Calculations on a substitutional rhenium impurity at the gallium site (Re$_{\mathrm{Ga}}$) in 3C-gallium monophosphide with r2SCAN meta-GGA yield a distance between Re and its nearest neighbor P in the -2 charge state of 2.26 angstrom and a Re displacement from the ideal lattice site, charge state -2 of 0.22 angstrom. Calculations on a substitutional rhenium impurity at the boron site (Re$_{\mathrm{B}}$) in cubic boron monophosphide with DD-RSH-CAM yield a distance between Re and its nearest neighbor P in the +1 charge state of 2.17 angstrom, a Re displacement from the ideal lattice site, charge state +1 of 0.12 angstrom, a distance between Re and its nearest neighbor P in the 0 charge state of 2.17 angstrom and a Re displacement from the ideal lattice site, charge state 0 of 0.03 angstrom.